compound	case	theory	remark	energy relative to 0.75 perovskite SrZrO3 + 0.25 perovskite SrSnO3 [meV per formula unit]
perovskite-type SrZrO3 in which tin replaces 2 of the zirconium atoms in 8 formula units	single quasirandom configuration, fully relaxed at zero pressure	HSE06 on r2SCAN+rVV10 geometries	not checked against measurements	-24.0